First-principles data

| compound | space group | case | theory | remark | result |
|---|---|---|---|---|---|
| the reaction SiHF* → SiF* + H* on Ru/Si-terminated CsCl-type RuSi(110) | - | - | r2SCAN+rVV10//rev-vdW-DF2 | the same calculation in rev-vdW-DF2 missed its lab check | energy barrier for the surface reaction from the adsorbed initial state 0.63 eV |
| ordered Hf0.5Zr0.5O2 | Pc | Cu_Hf, polar orthorhombic phase, Hf and Zr in alternate (001) planes, charge -1, spin 1, about C1 symmetry, nucleus: O with 2 Zr at 2.07 to 2.17 Å and 1 Hf at 2.15 Å, 2.44 Å from the atom with the most spin | r2SCAN on HSE06 geometries | - | ¹⁷O quadrupole coupling constant -1.73 MHz; ∫(ρ↑ − ρ↓) dV over the atom's Voronoi cell 0.055 electrons |
| self-trapped hole center in the peroxide configuration (q = +2) in amorphous In-Ga-Zn oxide (10:1:1 cation ratio) | - | on atoms within a few Å of an O site at the top of the valence band, originally bonded to Zn at 1.87 Å, In at 2.05 Å, In at 2.32 Å | HSE06 (relaxed in HSE06) | a learned potential made the glass; not checked against measurements, and a related check on crystals missed; one site in one model | effective correlation energy U -0.53 eV |
| H2O adsorbed on H-terminated 4H-SiC(0001), with one H on each top Si atom | - | coverage 1.02 per nm², intact | RPA+rSE@PBEsol//r2SCAN+rVV10 | not checked against measurements | adsorption energy E_ads (negative = exothermic) -0.09 eV |
| LaCuSi | P63/mmc | r2SCAN structure | r2SCAN + SOC | - | Fermi velocity averaged over the Fermi surface 4.42 ×10⁵ m/s |
| ZrAl3-type Pd3Tl | I4/mmm | r2SCAN structure | PBEsol + Boltzmann transport with a constant mean free path | not checked against measurements | orbital contribution to the transverse MR ratio (3-axis avg., B·λ = 100 T·nm) 3.4 %; orbital contribution to the transverse MR ratio (3-axis avg., B·λ = 1000 T·nm) 96 %; longitudinal orbital MR ratio [ρ(B) − ρ(0)]/ρ(0) at Bℓ = 100 T nm, three-axis mean 1.9 %; longitudinal orbital MR ratio [ρ(B) − ρ(0)]/ρ(0) at Bℓ = 1000 T nm, three-axis mean 52 % |
| aqueous species CrO2F3(OH)²⁻ | - | distorted octahedral, singlet | ωB97M-V/SMD//B3LYP-D4 with no outer waters | - | minimum Cr–F Wiberg bond order 0.27; WBI_max(Cr–F) 0.45; smallest Cr–O(oxo) WBI 1.81; largest Cr=O Wiberg bond index 1.85; Cr-OH bond order (Wiberg) 0.69 |
| 8-formula-unit anatase TiO2 cell containing 2 Mg_Ti and 2 oxygen vacancies (V_O) | - | lowest arrangement found, stress-free, space group P21, the ideal anatase cell's axes a ≤ b, single domain at 0 K and fixed strain | PBEsol | the same calculation in r2SCAN+rVV10 missed its lab check; the anatase cell is probably only metastable; the anatase cell is partly reconstructed | smallest principal component of the static permittivity tensor 15.8; intermediate principal value of the static permittivity tensor 19.7; largest principal static dielectric constant 23.3 |
| H2O* + Cl* → HCl* + OH* on Al-terminated θ-CuAl2(001) | - | - | harmonic transition-state theory on rev-vdW-DF2 | this method missed its lab check on barriers | log10 of the site-normalized backward rate constant in s⁻¹ at unit coverages, 300 °C 11.2 |
| otherwise clean In0.25Ga0.75N(10-10) surface | - | reaction H* + H* → H2(g) (recombinative desorption) at two bonded surface atoms (Ga-H and N-H), 1.39 nm² cell | transition-state theory on r2SCAN+rVV10 | this method missed its lab check on barriers; one random arrangement of the alloy | log10 of the rate constant in s⁻¹ at 700 °C 1.5; log10 of the rate constant in s⁻¹ at 900 °C 3.6; log10 of the rate constant in s⁻¹ at 1100 °C 5.0 |
| Cl_i in amorphous InGaZnO4 generated with a cooling rate of 270 K/ps | - | charge -1, as a chloride ion, with Cl bonded to Zn at 2.38 Å, Zn at 2.41 Å, In at 2.67 Å | r²SCAN | a learned potential made the glass | highest harmonic vibrational frequency of the defect atoms (host fixed) 280 cm⁻¹; Bader charge on that Cl atom -0.66 e |
| rutile-structured TiO2 with Pb-for-Ti and F-for-O substitutions (1 and 2, respectively, per 8-f.u. supercell) | - | lowest arrangement found, stress-free, space group Imm2, the ideal rutile cell's axes a ≤ b, single domain at 0 K and fixed strain | r2SCAN+rVV10 with PBEsol's Born charges and ε∞ | this method missed its lab check; undoped rutile TiO2 comes out much too soft | relative permittivity ε_r in the b direction from the D–E chord between ±1 MV/cm 34.3; b-axis induced polarization at E = 1 MV/cm (stiffer bias polarity) 2.94 μC/cm2; energy-storage density W at E = 1 MV/cm (E ∥ b, stiffer polarity) 1.46 J/cm³; induced dipole moment per unit volume at 1 MV/cm along the dielectrically softer sense of b 2.96 μC/cm2; stored energy density U under an electric field of 1 MV/cm in the more polarizable sense along b 1.48 J/cm³ |